First-principles data

r2SCAN gives YMoN₃ (P2₁/m, #11) a theoretical direct gap Eg,dir of 1.587 eV.